crystal; space group; system; method; remark; result
4H-carborundum; P6₃mc, no. 186; defect pair of a vacant Si site and an As dopant on a Si site (VSi–AsSi), ground-state configuration in each charge state; HSE06; "the spin is unsure; not checked against measurements"; "change in formation energy at a hydrostatic volume change of -1.5% (charge -1, Fermi level at the valence band top) 101 meV; change in formation energy at a hydrostatic volume change of +1.5% (charge -1, Fermi level at the valence band top) -112 meV; change in formation energy at -2% biaxial strain in the (001) plane (charge -1, Fermi level at the valence band top) 53 meV; change in formation energy at +2% biaxial strain in the (001) plane (charge -1, Fermi level at the valence band top) -399 meV; change in formation energy at -1% strain under uniaxial stress along [100] in the most favourable orientation (charge -1, Fermi level at the valence band top) -40 meV; change in formation energy at +1% strain under uniaxial stress along [100] in the most favourable orientation (charge -1, Fermi level at the valence band top) -98 meV"
B1 titanium monocarbide; -; Y dopant on a Ti site (YTi); PBEsol; not checked against measurements; "change in formation energy at a hydrostatic volume change of -1.5% 260 meV; change in formation energy at a hydrostatic volume change of +1.5% -254 meV; change in formation energy at -2% biaxial strain in the (001) plane 571 meV; change in formation energy at +2% biaxial strain in the (001) plane -498 meV; change in formation energy at -1% strain under uniaxial stress along [100] 113 meV; change in formation energy at +1% strain under uniaxial stress along [100] -104 meV"
α-gallium(III) nitride; -; defect pair of an interstitial F atom and a Be dopant on a Ga site (Fᵢ–Be_Ga), ground-state configuration in each charge state; HSE06; not checked against measurements; "change in formation energy at a hydrostatic volume change of -1.5% (charge 0) 57 meV; change in formation energy at a hydrostatic volume change of +1.5% (charge 0) -59 meV; change in formation energy at -2% biaxial strain in the (001) plane (charge 0) 237 meV; change in formation energy at +2% biaxial strain in the (001) plane (charge 0) -235 meV; change in formation energy at -1% strain under uniaxial stress along [100] in the most favourable orientation (charge 0) -46 meV; change in formation energy at +1% strain under uniaxial stress along [100] in the most favourable orientation (charge 0) -86 meV"
diamond-cubic germanium; Fd3̄m, no. 227; defect pair of S at a substitutional site and Al at a substitutional site (SGe–AlGe), ground-state configuration in each charge state; HSE06; -; "change in formation energy at a hydrostatic volume change of -1.5% (charge +1, Fermi level at the valence band top) 12 meV; change in formation energy at a hydrostatic volume change of +1.5% (charge +1, Fermi level at the valence band top) -13 meV; change in formation energy at -2% biaxial strain in the (001) plane in the most favourable orientation (charge +1, Fermi level at the valence band top) 106 meV; change in formation energy at +2% biaxial strain in the (001) plane in the most favourable orientation (charge +1, Fermi level at the valence band top) 141 meV; change in formation energy at -1% strain under uniaxial stress along [110] in the most favourable orientation (charge +1, Fermi level at the valence band top) 66 meV; change in formation energy at +1% strain under uniaxial stress along [110] in the most favourable orientation (charge +1, Fermi level at the valence band top) 30 meV"
MgO; Fm-3m; Ti on Mg's site next to interstitial H, in its lowest form at each charge; HSE06; not checked against measurements; "change in formation energy at a hydrostatic volume change of -1.5% (charge +1, Fermi level at the valence band top) 86 meV; change in formation energy at a hydrostatic volume change of +1.5% (charge +1, Fermi level at the valence band top) -82 meV; change in formation energy at -2% biaxial strain in the (001) plane in the most favourable orientation (charge +1, Fermi level at the valence band top) 195 meV; change in formation energy at +2% biaxial strain in the (001) plane in the most favourable orientation (charge +1, Fermi level at the valence band top) -134 meV; change in formation energy at -1% strain under uniaxial stress along [110] in the most favourable orientation (charge +1, Fermi level at the valence band top) 52 meV; change in formation energy at +1% strain under uniaxial stress along [110] in the most favourable orientation (charge +1, Fermi level at the valence band top) -8 meV"
C; Fd-3m; Be on C's site next to Sn on C's site, in its lowest form at each charge; HSE06; -; "change in formation energy at a hydrostatic volume change of -1.5% (charge +1, Fermi level at the valence band top) 680 meV; change in formation energy at a hydrostatic volume change of +1.5% (charge +1, Fermi level at the valence band top) -665 meV; change in formation energy at -2% biaxial strain in the (001) plane in the most favourable orientation (charge +1, Fermi level at the valence band top) 1652 meV; change in formation energy at +2% biaxial strain in the (001) plane in the most favourable orientation (charge +1, Fermi level at the valence band top) -1378 meV; change in formation energy at -1% strain under uniaxial stress along [110] in the most favourable orientation (charge +1, Fermi level at the valence band top) 316 meV; change in formation energy at +1% strain under uniaxial stress along [110] in the most favourable orientation (charge +1, Fermi level at the valence band top) -477 meV"
alpha-beryllia; -; beryllium divacancy (VBe–VBe), ground-state configuration in each charge state; HSE06; not checked against measurements; "change in formation energy at a hydrostatic volume change of -1.5% (charge -2, Fermi level at the valence band top) 142 meV; change in formation energy at a hydrostatic volume change of +1.5% (charge -2, Fermi level at the valence band top) -158 meV; change in formation energy at -2% biaxial strain in the (001) plane (charge -2, Fermi level at the valence band top) 140 meV; change in formation energy at +2% biaxial strain in the (001) plane (charge -2, Fermi level at the valence band top) -531 meV; change in formation energy at -1% strain under uniaxial stress along [100] in the most favourable orientation (charge -2, Fermi level at the valence band top) 36 meV; change in formation energy at +1% strain under uniaxial stress along [100] in the most favourable orientation (charge -2, Fermi level at the valence band top) -104 meV"
c-elemental silicon; -; defect pair of an interstitial O atom and Au at a substitutional site (Oᵢ–Au_Si), ground-state configuration in each charge state; HSE06; -; "change in formation energy at a hydrostatic volume change of -1.5% (charge 0) 127 meV; change in formation energy at a hydrostatic volume change of +1.5% (charge 0) -124 meV; change in formation energy at -2% biaxial strain in the (001) plane in the most favourable orientation (charge 0) -60 meV; change in formation energy at +2% biaxial strain in the (001) plane in the most favourable orientation (charge 0) -358 meV; change in formation energy at -1% strain under uniaxial stress along [110] in the most favourable orientation (charge 0) -11 meV; change in formation energy at +1% strain under uniaxial stress along [110] in the most favourable orientation (charge 0) -149 meV"
CuAu-I ordered In₀.₅Ga₀.₅As; -; defect pair of a Zn dopant on a Ga site and a Si dopant on a Ga site (ZnGa–SiGa), chemically ordered alloy, most stable configuration at every charge state; HSE06; not checked against measurements; "change in formation energy at a hydrostatic volume change of -1.5% (charge 0) -29 meV; change in formation energy at a hydrostatic volume change of +1.5% (charge 0) 27 meV; change in formation energy at -2% biaxial strain in the (001) plane (charge 0) -37 meV; change in formation energy at +2% biaxial strain in the (001) plane (charge 0) 25 meV; change in formation energy at -1% strain under uniaxial stress along [100] of the tetragonal cell in the most favourable orientation (charge 0) -9 meV; change in formation energy at +1% strain under uniaxial stress along [100] of the tetragonal cell in the most favourable orientation (charge 0) 6 meV"
CaF₂ (calcium difluoride); Fm3̄m, no. 225; defect pair of an O dopant on a F site and a La dopant on a Ca site (OF–LaCa), ground-state configuration in each charge state; HSE06; "the supercell may bias an open shell's anisotropy; not checked against measurements"; "change in formation energy at a hydrostatic volume change of -1.5% (charge +1, Fermi level at the valence band top) 96 meV; change in formation energy at a hydrostatic volume change of +1.5% (charge +1, Fermi level at the valence band top) -92 meV; change in formation energy at -2% biaxial strain in the (001) plane in the most favourable orientation (charge +1, Fermi level at the valence band top) 215 meV; change in formation energy at +2% biaxial strain in the (001) plane in the most favourable orientation (charge +1, Fermi level at the valence band top) -147 meV; change in formation energy at -1% strain under uniaxial stress along [110] in the most favourable orientation (charge +1, Fermi level at the valence band top) 25 meV; change in formation energy at +1% strain under uniaxial stress along [110] in the most favourable orientation (charge +1, Fermi level at the valence band top) -21 meV"
rhombohedral LaAlO3; R-3c; N on O's site next to Si on Al's site, in its lowest form at each charge; HSE06; "rough, as the host's stress is far from linear; not checked against measurements"; "change in formation energy at a hydrostatic volume change of -1.5% (charge +4, Fermi level at the valence band top) 281 meV; change in formation energy at a hydrostatic volume change of +1.5% (charge +4, Fermi level at the valence band top) -285 meV; change in formation energy at +2% biaxial strain in the (001) plane (charge +4, Fermi level at the valence band top) -276 meV; change in formation energy at -1% strain under uniaxial stress along [100] in the most favourable orientation (charge +4, Fermi level at the valence band top) 321 meV"
ordered Hf₀.₅Zr₀.₅O₂; Pc, no. 7; defect pair of a La dopant on a Hf site and a F dopant on an O site (LaHf–FO), chemically ordered alloy, most stable configuration at every charge state; HSE06; not checked against measurements; "change in formation energy at a hydrostatic volume change of -1.5% (charge -2, Fermi level at the valence band top) 380 meV; change in formation energy at a hydrostatic volume change of +1.5% (charge -2, Fermi level at the valence band top) -362 meV; change in formation energy at -2% biaxial strain in the (001) plane (charge -2, Fermi level at the valence band top) 427 meV; change in formation energy at +2% biaxial strain in the (001) plane (charge -2, Fermi level at the valence band top) -523 meV; change in formation energy at -1% strain under uniaxial stress along [100] (charge -2, Fermi level at the valence band top) 38 meV; change in formation energy at +1% strain under uniaxial stress along [100] (charge -2, Fermi level at the valence band top) -40 meV"
alpha-Al2O3; R-3c; Hf on Al's site next to Hf on Al's site, in its lowest form at each charge; HSE06; "the spin is unsure; the supercell may bias an open shell's anisotropy; not checked against measurements"; "change in formation energy at a hydrostatic volume change of -1.5% (charge 0) 572 meV; change in formation energy at a hydrostatic volume change of +1.5% (charge 0) -552 meV; change in formation energy at -2% biaxial strain in the (001) plane (charge 0) 1090 meV; change in formation energy at +2% biaxial strain in the (001) plane (charge 0) -1048 meV; change in formation energy at -1% strain under uniaxial stress along [100] in the most favourable orientation (charge 0) 165 meV; change in formation energy at +1% strain under uniaxial stress along [100] in the most favourable orientation (charge 0) -232 meV"
zircon-type hafnium orthosilicate; -; defect pair of a N dopant on an O site and a La dopant on a Hf site (NO–LaHf), ground-state configuration in each charge state; HSE06; "the supercell may bias an open shell's anisotropy; not checked against measurements"; "change in formation energy at a hydrostatic volume change of -1.5% (charge 0) 440 meV; change in formation energy at a hydrostatic volume change of +1.5% (charge 0) -429 meV; change in formation energy at -2% biaxial strain in the (001) plane (charge 0) 864 meV; change in formation energy at +2% biaxial strain in the (001) plane (charge 0) -761 meV; change in formation energy at -1% strain under uniaxial stress along [100] in the most favourable orientation (charge 0) 169 meV; change in formation energy at +1% strain under uniaxial stress along [100] in the most favourable orientation (charge 0) -220 meV"
monoclinic HfO2; P21/c; Sr on Hf's site next to W on Hf's site, in its lowest form at each charge; HSE06; not checked against measurements; "change in formation energy at a hydrostatic volume change of -1.5% (charge 0) 139 meV; change in formation energy at a hydrostatic volume change of +1.5% (charge 0) -173 meV; change in formation energy at -2% biaxial strain in the (001) plane (charge 0) 242 meV; change in formation energy at +2% biaxial strain in the (001) plane (charge 0) -380 meV; change in formation energy at -1% strain under uniaxial stress along [100] (charge 0) 63 meV; change in formation energy at +1% strain under uniaxial stress along [100] (charge 0) -74 meV"
low quartz (silicon dioxide); -; defect pair of a Sn dopant on a Si site and a S dopant on an O site (SnSi–SO), ground-state configuration in each charge state; HSE06; not checked against measurements; "change in formation energy at a hydrostatic volume change of -1.5% (charge 0) 123 meV; change in formation energy at a hydrostatic volume change of +1.5% (charge 0) -117 meV; change in formation energy at -2% biaxial strain in the (001) plane (charge 0) 307 meV; change in formation energy at +2% biaxial strain in the (001) plane (charge 0) -286 meV; change in formation energy at -1% strain under uniaxial stress along [100] in the most favourable orientation (charge 0) 30 meV; change in formation energy at +1% strain under uniaxial stress along [100] in the most favourable orientation (charge 0) -108 meV"
zircon-type ZrSiO₄; -; defect pair of a vacant Zr site and a P dopant on a Si site (VZr–PSi), ground-state configuration in each charge state; HSE06; not checked against measurements; "change in formation energy at a hydrostatic volume change of -1.5% (charge -3, Fermi level at the valence band top) 169 meV; change in formation energy at a hydrostatic volume change of +1.5% (charge -3, Fermi level at the valence band top) -213 meV; change in formation energy at -2% biaxial strain in the (001) plane (charge -3, Fermi level at the valence band top) 165 meV; change in formation energy at +2% biaxial strain in the (001) plane (charge -3, Fermi level at the valence band top) -431 meV; change in formation energy at -1% strain under uniaxial stress along [100] in the most favourable orientation (charge -3, Fermi level at the valence band top) 34 meV; change in formation energy at +1% strain under uniaxial stress along [100] in the most favourable orientation (charge -3, Fermi level at the valence band top) -111 meV"
cubic gallium(III) phosphide; -; Ir dopant on a Ga site (IrGa), ground-state configuration in each charge state; HSE06; "the spin is unsure; not checked against measurements"; "change in formation energy at a hydrostatic volume change of -1.5% (charge 0) -45 meV; change in formation energy at a hydrostatic volume change of +1.5% (charge 0) 44 meV; change in formation energy at -2% biaxial strain in the (001) plane in the most favourable orientation (charge 0) -224 meV; change in formation energy at +2% biaxial strain in the (001) plane in the most favourable orientation (charge 0) -90 meV; change in formation energy at -1% strain under uniaxial stress along [110] in the most favourable orientation (charge 0) -47 meV; change in formation energy at +1% strain under uniaxial stress along [110] in the most favourable orientation (charge 0) -89 meV"
rutile germanium oxide; -; defect pair of a Si dopant on a Ge site and a Ga dopant on a Ge site (SiGe–GaGe), ground-state configuration in each charge state; HSE06; not checked against measurements; "change in formation energy at a hydrostatic volume change of -1.5% (charge -1, Fermi level at the valence band top) -38 meV; change in formation energy at a hydrostatic volume change of +1.5% (charge -1, Fermi level at the valence band top) 34 meV; change in formation energy at -2% biaxial strain in the (001) plane (charge -1, Fermi level at the valence band top) -45 meV; change in formation energy at +2% biaxial strain in the (001) plane (charge -1, Fermi level at the valence band top) 36 meV; change in formation energy at -1% strain under uniaxial stress along [100] (charge -1, Fermi level at the valence band top) 1 meV; change in formation energy at +1% strain under uniaxial stress along [100] (charge -1, Fermi level at the valence band top) 12 meV"